Computed values

monoclinic MgCdZn₂O₄ [Pm], neutral Mg self-interstitial (Mgᵢ), 32-atom supercell, referenced to the pure elements; PBEsol+D3 (remark: doubtful: it includes the strain energy of another functional's geometry); formation energy: -1.59 eV
Sc2InGaN4 [R-3m], neutral N vacancy (next to 3 Ga and 3 Sc), 32-atom cell, from the pure elements; r²SCAN; formation energy: 3.62 eV
SnSiO4 [Cmmm], neutral O vacancy (next to 1 Si and 2 Sn), under +1.5% of biaxial strain in the (001) plane ({001} on the underlying tetragonal axes), 24-atom cell, from the pure elements; PBEsol; formation energy: 3.67 eV
NiAs-type SnCu [P6₃/mmc], neutral interstitial O (Oᵢ), Cu-rich environment, 32 atoms per supercell; MACE-MPA-0 (machine-learned potential); formation energy: -0.92 eV
NaPdPSe4 [Fmmm], neutral P-on-Pd antisite, 28-atom cell, from the pure elements; SevenNet-l3i5+D3(BJ) (machine-learned potential); formation energy: 1.08 eV
monoclinic ordered Hf₀.₅Ti₀.₅O₂ [P2₁], neutral O self-interstitial (Oᵢ), 24-atom supercell, referenced to the pure elements; PBE (remark: doubtful: it includes the strain energy of another functional's geometry); formation energy: 2.08 eV
monoclinic ordered W₀.₃₇₅Mo₀.₆₂₅N [Cm], neutral missing N atom (VN) (site 3 of 6), 32-atom supercell, referenced to the pure elements; r²SCAN; formation energy: 2.17 eV
In5AlAs6 [P1], neutral Al-on-As antisite (site 1 of 6), 24-atom cell, from the pure elements; MACE-MPA-0 (machine-learned potential); formation energy: 1.50 eV
hexagonal WMoS₂Se₂ [P6̄m2], neutral S on the Mo site (SMo), 24-atom supercell, referenced to the pure elements; LDA (remark: doubtful: it includes the strain energy of another functional's geometry); formation energy: 4.83 eV
BaSrSi4 [I-4m2], neutral Si vacancy (site 1 of 2), 30-atom cell, from the pure elements; PET-MAD-S 1.6 (machine-learned potential); formation energy: 0.43 eV
monoclinic ordered Ge₀.₂₅Si₀.₇₅ [P2₁/m], neutral missing Ge atom (VGe) (next to 3 Ge and 1 Si), Ge-rich environment, 32 atoms per supercell; PBEsol (remark: doubtful: it includes the strain energy of another functional's geometry); formation energy: 2.45 eV
monoclinic PdPTe [Cm], neutral interstitial H (Hᵢ), 24-atom supercell, referenced to the pure elements; LDA; formation energy: 0.11 eV
HfTe5 [Cmcm], neutral Te vacancy (next to 1 Hf and 5 Te), 36-atom cell, Te-rich; PBE+D3(BJ) (remark: doubtful); formation energy: 1.09 eV
wurtzite boron arsenide [P6₃mc], neutral missing B atom (VB), B-rich environment, 36 atoms per supercell; MACE-MPA-0+D3(BJ) (machine-learned potential); formation energy: 1.64 eV
α-Ga₄GeO₈ [C2/m], neutral interstitial H (Hᵢ), 26-atom supercell, referenced to the pure elements; PBE+D3 (remark: doubtful: it includes the strain energy of another functional's geometry); formation energy: 1.13 eV
hexagonal Au₂InGa₂ [P6₃/mmc], neutral interstitial B (Bᵢ), 30-atom supercell, referenced to the pure elements; AM05 (remark: doubtful: it includes the strain energy of another functional's geometry); formation energy: 2.31 eV
B20 CoSi [P213], neutral Co vacancy, 32-atom cell, Co-rich; LDA (remark: doubtful: it includes the strain energy of another functional's geometry); formation energy: 1.73 eV
ZrPI, neutral Zr-on-I antisite in a sheet, 36-atom cell, from the pure elements; MACE-MPA-0 (machine-learned potential); formation energy: 3.88 eV
hexagonal TaNb₂N₃ [P6̄2m], neutral missing N atom (VN), 36-atom supercell, referenced to the pure elements; PBEsol; formation energy: 4.92 eV
tetragonal Tc₂Al [I4/mmm], neutral missing Al atom (VAl), Al-rich environment, 27 atoms per supercell; AM05 (remark: doubtful: it includes the strain energy of another functional's geometry); formation energy: 3.66 eV
trigonal In₂GaAlP₄ [P3m1], neutral Al on the P site (AlP) (next to 1 Al and 3 In), 32-atom supercell, referenced to the pure elements; PBEsol; formation energy: 2.73 eV
tetragonal Sc₂AsPO₈ [I4̄m2], neutral P on the As site (PAs), 48-atom supercell, referenced to the pure elements; PBEsol (remark: doubtful: it includes the strain energy of another functional's geometry); formation energy: -3.97 eV
LiNbO3-type lithium tantalate, neutral missing Li atom (VLi), 40-atom supercell, referenced to the pure elements; PBEsol; formation energy: 5.13 eV
hexagonal Co₂Al₅ [P6₃/mmc], neutral Co self-interstitial (Coᵢ), Co-rich environment, 28 atoms per supercell; PET-OMat-S (machine-learned potential); formation energy: 0.45 eV
rhombohedral SnSi₃CGe₃ [R3m], neutral Si on the C site (SiC), 32-atom supercell, referenced to the pure elements; PBE; formation energy: -0.87 eV
cubic Li₃Ag [Fm3̄m], neutral missing Ag atom (VAg), Ag-rich environment, 32 atoms per supercell; LDA; formation energy: 0.87 eV
trigonal ordered AlSe₀.₇₅S₀.₂₅ [P3m1], neutral Se self-interstitial (Seᵢ), 32-atom supercell, referenced to the pure elements; PBE+D3(BJ); formation energy: -0.30 eV
trigonal InAl₂P₃ [P3m1], neutral P on the In site (PIn), -2.4% equibiaxial strain in (0001) ∥ cubic {111}, supercell size: 24 atoms, pure elemental reservoirs; PBEsol; formation energy: 1.40 eV
rhombohedral PtTe [R3̄m], neutral Te self-interstitial (Teᵢ), Te-rich environment, 28 atoms per supercell; PET-OMat-S (machine-learned potential); formation energy: 1.39 eV
orthorhombic Ga₃AlAs₂Sb₂ [Pmm2], neutral missing Ga atom (VGa) (site 2 of 3), 32-atom supercell, referenced to the pure elements; PBE; formation energy: 2.27 eV
α-cristobalite germanium dioxide [P4₁2₁2], neutral O self-interstitial (Oᵢ), Ge-rich environment, 24 atoms per supercell; PBE+D3 (remark: doubtful: it includes the strain energy of another functional's geometry); formation energy: 4.06 eV
orthorhombic ordered Ta₀.₅Nb₀.₅P [Imm2], neutral missing P atom (VP) (next to 4 Nb and 2 Ta), 36-atom supercell, referenced to the pure elements; PBE (remark: doubtful); formation energy: 4.11 eV